DFT results

monoclinic Al(OH)₂Cl·2H₂O (space group C2/c, no. 15) | r2SCAN+rVV10 | volumetric mass density 1.81 g cm⁻³
rhombohedral barium hexafluoridorhodate(IV) (space group R3̄m, no. 166) | DFT (r2SCAN) | volumetric mass density 5.06 g cm⁻³
monoclinic SrPt₂GaSn (space group P2₁/m, no. 11) | DFT (r2SCAN) (remark: elastically unstable) | volumetric mass density 10.2 g cm⁻³
AgGa8Al2 (space group P4/mmm) | DFT (r2SCAN) | volumetric mass density 6.11 g cm⁻³
Ba6RhPd2Au (space group R3) | DFT (r2SCAN) | volumetric mass density 5.56 g cm⁻³
cubic NaPb₂IO₆ (space group Fm3̄m, no. 225) | DFT (r2SCAN) | volumetric mass density 8.06 g cm⁻³
cubic Ba₄YNb₃O₁₂ (space group Im3̄m, no. 229) | DFT (r2SCAN) | volumetric mass density 6.35 g cm⁻³
orthorhombic SBT (space group Cmc2₁, no. 36) | r2SCAN+rVV10 | volumetric mass density 7.35 g cm⁻³; vs observed: density = 8.801 g/cm³ (from XRD lattice parameters)